When Mg4SSe2Te in C222 (C222 order) is calculated with SevenNet-l3i5 (machine-learned potential), the bulk modulus is 41 GPa.
When SrPdGe<sub>3</sub> in No. 107 is calculated with PET-OMAD-S (machine-learned potential), the bulk modulus is 75 GPa.
When HfAlGa<sub>2</sub> in No. 123 is calculated with DFT (PBEsol), the bulk modulus is 109 GPa.
We ran MACE-MPA-0 (machine-learned potential) on MnPt<sub>2</sub>Co<sub>3</sub> in No. 12 and found that its bulk modulus is 195 GPa.
When Pb6SiSe8 in F-43m is calculated with MACE-MPA-0 (machine-learned potential), the bulk modulus is 12 GPa.
We ran EAM (force field) on Co<sub>2</sub>PtFe<sub>8</sub> in No. 12 and found that its bulk modulus is 202 GPa.
We ran PET-OMAD-S (machine-learned potential) on TiW<sub>3</sub>S<sub>6</sub>Se<sub>2</sub> in No. 166 and found that its bulk modulus is 74 GPa.
We ran DFT (PBEsol) on RePd12 in Im-3 and found that its bulk modulus is 194 GPa.
We ran r2SCAN meta-GGA on B<sub>6</sub>PBi<sub>3</sub>Sb<sub>2</sub> in No. 156 and found that its bulk modulus is 96 GPa.
When L12 NbAl<sub>3</sub> is calculated with DFT (PBEsol), the bulk modulus is 130 GPa.
We ran SevenNet-0 (machine-learned potential) on LaMg<sub>2</sub>Si<sub>2</sub> in No. 164 and found that its bulk modulus is 51 GPa.
When MgScIr<sub>4</sub> in No. 216 is calculated with DFT (PBEsol), the bulk modulus is 226 GPa.
When TaCo<sub>2</sub>Al<sub>3</sub> in No. 123 is calculated with SevenNet-0 (machine-learned potential), the bulk modulus is 198 GPa.
When Hg<sub>2</sub>Cd<sub>3</sub>S<sub>3</sub>Se<sub>2</sub> in No. 44 is calculated with MACE-MPA-0 (machine-learned potential), the bulk modulus is 45 GPa.
When LaRhAl<sub>4</sub>Si<sub>2</sub> in No. 123 is calculated with r2SCAN meta-GGA, the bulk modulus is 106 GPa.
When RuGa<sub>2</sub>Al<sub>6</sub> in No. 189 is calculated with DFT (PBEsol), the bulk modulus is 98 GPa.
When Cd2Zn4SSe5 in Cm is calculated with Stillinger-Weber (force field), the bulk modulus is 64 GPa.
When CoNi<sub>5</sub> in No. 38 is calculated with PET-OMat-S (machine-learned potential), the bulk modulus is 199 GPa.
When Mg4ZnSeTe4 in Cm is calculated with DFT (PBEsol), the bulk modulus is 40 GPa.
When CdZn<sub>4</sub>S<sub>2</sub>Te<sub>3</sub> in No. 8 is calculated with Stillinger-Weber (force field), the bulk modulus is 74 GPa.
We ran r2SCAN meta-GGA on Fe3Si in Fm-3m and found that its bulk modulus is 175 GPa.
We ran r2SCAN meta-GGA on Mn6CN2 in P-31m (remark: doubtful) and found that its bulk modulus is 177 GPa.
When ordered GaTe<sub>0.5</sub>Se<sub>0.5</sub> in No. 186 is calculated with DFT-LDA, the bulk modulus is 31 GPa.
When YAg2Ga2 in I4/mmm is calculated with PET-OMAD-S (machine-learned potential), the bulk modulus is 91 GPa.
We ran HSE06 hybrid DFT on Fe<sub>2</sub>WCSn in No. 123 and found that its bulk modulus is 156 GPa.
When Sc8ZrN6 in R-3 is calculated with DFT (PBEsol), the bulk modulus is 133 GPa.
When NiMo7 in P4/mmm is calculated with EAM (force field), the bulk modulus is 227 GPa.
When Mn<sub>7</sub>Co in No. 166 is calculated with DFT (PBEsol), the bulk modulus is 200 GPa.
We ran MACE-MPA-0 (machine-learned potential) on Cu<sub>4</sub>Se<sub>3</sub> in No. 141 and found that its bulk modulus is 48 GPa.
When Li3NbS2Se2 in Cmm2 is calculated with DFT (PBEsol), the bulk modulus is 11 GPa.
We ran HSE06 hybrid DFT on RuSn<sub>2</sub> in No. 225 and found that its bulk modulus is 124 GPa.
When CdAl<sub>2</sub>O<sub>4</sub> in No. 74 is calculated with r2SCAN meta-GGA, the bulk modulus is 198 GPa.